| Formula | Symmetry | Case | Theory | Remark | C_Q(¹⁴N) [MHz] | Integrated spin magnetization in the atom's Voronoi volume [electrons] |
|---|---|---|---|---|---|---|
| wurtzite AlN | P63mc | B on Al's site next to Ge on Al's site, charge 0, spin 1/2, about C1 symmetry, nucleus: N with 1 B at 1.58 Å, 2 Al at 1.93 to 1.95 Å and 1 Ge at 2.08 Å, 2.08 Å from the atom with the most spin | r2SCAN on HSE06 geometries | this charge is never the stable one | -1.19 | 0.215 |